Simulation summary

Within PET-OMat-S (machine-learned potential), CrCo3 in Pm-3m (on the lattice of CrPd3) is found to have a maximum zone-centre vibrational frequency of the computational cell of 96.40 cm^-1.

Within HISS, Ba3Mg3Sb2AsH3 in R3 is found to have a c13 of 19.33 GPa, a c33 of 42.45 GPa, a c44 of 30.14 GPa, a Hill-averaged Poisson ratio of 0.216, a polycrystalline P-wave velocity of 4.020 km s⁻¹ and a vt (polycrystal) of 2.420 km s⁻¹.